Calculated properties

Formula & Symmetry & Case & Functional & Remark & ²⁹Si isotropic hf coupling (A$_{xx}$ + A$_{yy}$ + A$_{zz}$)/3 [MHz] & ²⁹Si anisotropic HFCC A$_{aniso}$ (A∥ = A$_{iso}$ + 2A_aniso) [MHz] \\
\hline
4H-silicon carbide & - & vanadium-on-Si substitution next to an As-on-Si substitution, 4H polytype, charge 0, spin 1, on the hexagonal site of Si and the quasi-cubic site of Si, about Cs symmetry, nucleus: Si with 4 C at 1.83 to 1.91 Å, 3.1 Å from the atom with the most spin, mean of 2 alike & hybrid DFT (HSE06) & the isotropic part lacks core polarization & -13.7 & -0.92 \\
diamond cubic Si & Fd-3m & Pt on Si's site next to S on Si's site, charge 0, spin 1, about C3v symmetry, nucleus: Si with 4 Si at 2.36 Å, 3.8 Å from the atom with the most spin, mean of 6 alike & r2SCAN on HSE06 geometries & the ground state is unsure; sensitive to the k-mesh; rough, as it's sensitive to the k-mesh; the isotropic part lacks core polarization & -21.4 & -1.82 \\